First-principles data

Compound & Case & Method & Remark & Mean energy of the majority-spin In s level in the conduction band (above the valence band edge) [eV] & Bottom of the majority-spin In s level in the conduction band (above the valence band edge) [eV] & Top of the majority-spin In s level in the conduction band (above the valence band edge) [eV] & Filling of the majority-spin In s level in the conduction band [%] & Share on In of the majority-spin In s level in the conduction band [%] \\
\hline
In-doped CdTe (F-43m, 4.5×10²⁰ cm⁻³, 3.12% of Cd sites substituted) & periodic array of neutral dopants, at the undoped r2SCAN+rVV10 lattice, no spin-orbit coupling & LAK on r²SCAN geometries & not checked against measurements; its carriers are neither clearly free nor bound & 1.65 & 1.56 & 1.70 & 93 & 31 \\